| crystal | symmetry | case | functional | share of the equilibrium shape on {0001} [%] |
|---|---|---|---|---|
| Ca5Ir3O12 | P-62m | - | DFT-r2SCAN | 0.0 |
| Y10Tl3Sb3 | P-62m | - | r2SCAN+rVV10 | 9.3 |
| NiAs-type IrSb | - | - | r2SCAN+rVV10 | 0.0 |
| Ti | P6/mmm | - | DFT-r2SCAN | 0.7 |
| hexagonal SrPt₃Cu₂ | P6/mmm, No. 191 | - | DFT-r2SCAN | 4.4 |
| Sc3SnN2 | P63/mmc | - | DFT-r2SCAN | 6 |
| hexagonal La₁₀Sn₃Sb₃ | P6̄2m, No. 189 | - | r2SCAN+rVV10 | 7.3 |
| hexagonal CaPd₃Cu₂ | P6/mmm, No. 191 | face: (0 0 1) | DFT-r2SCAN | 5.9 |
| hexagonal Sc₄AlN₃ | P6₃/mmc, No. 194 | - | DFT-r2SCAN | 13.5 |
| trigonal Y₂TiN₃ | P3̄m1, No. 164 | - | DFT-r2SCAN | 0.0 |
| Nb₄SiC₃ MAX phase | - | - | DFT-r2SCAN | 10 |
| trigonal PbIr₂O₆ | P3̄1m, No. 162 | - | DFT-r2SCAN | 30.8 |
| trigonal LiCaZn₂Ge₂ | P3̄m1, No. 164 | - | DFT-r2SCAN | 16.9 |
| trigonal Zr₈O₂N | P3̄m1, No. 164 | - | DFT-r2SCAN | 17.3 |
| Ti₃InC₂ MAX phase | - | - | DFT-r2SCAN | 29.6 |
| hexagonal YRh₃B₂ | P6/mmm, No. 191 | - | r2SCAN+rVV10 | 0.4 |
| hexagonal Y₃GeN₂ | P6₃/mmc, No. 194 | - | DFT-r2SCAN | 0.0 |
| hexagonal Nb₄AlC₃ | P6₃/mmc, No. 194 | - | DFT-r2SCAN | 17 |
| hexagonal ordered Sc₁.₅In₀.₅N | P6₃/mmc, No. 194 | - | DFT-r2SCAN | 16 |
| hexagonal YRu₃B₂ | P6/mmm, No. 191 | - | r2SCAN+rVV10 | 0.5 |
| V3GaC2 | P63/mmc | - | DFT-r2SCAN | 18 |
| trigonal Ta₂CH₂ | P3̄m1, No. 164 | - | DFT-r2SCAN | 34.9 |
| NiAs-type titanium arsenide | P6₃/mmc, No. 194 | - | r2SCAN+rVV10 | 0.0 |
| hexagonal ScHf₅ | P6̄2m, No. 189 | - | DFT-r2SCAN | 8.1 |